DFT results

CrY₂O₅ in Pnma by r2SCAN+U => Bader partial charge averaged over Y sites 2.26 e, Bader partial charge averaged over Cr sites 2.02 e, Bader partial charge averaged over O sites -1.31 e